| formula | case | theory | energy difference ΔE with respect to the unstrained lattice [meV per atom] | average of the two in-plane principal stresses (tension taken as positive) [GPa] |
|---|---|---|---|---|
| Nowotny–Juza lithium zinc nitride | (111)-plane biaxial strain: +1.5% | PET-OMAD-S+D3(BJ) (machine-learned potential) | 3.420 | 3.880 |